DFT results

Formula & Space group & System & Theory & Remark & Apparent carrier density from the size of the mean Hall coefficient at 295 K [×10²² cm⁻³] \\
\hline
As2 Cu1 Lu1 & P4/nmm & r²SCAN geometry & HSE06 + Boltzmann transport with a constant mean free path & the same calculation in r2SCAN missed its lab check; the mean Hall coefficient's sign depends on the scattering that is assumed; so anisotropic that a polycrystal's value can lie far from the mean; numerically unsure, as it hardly conducts in one direction & 12.1 \\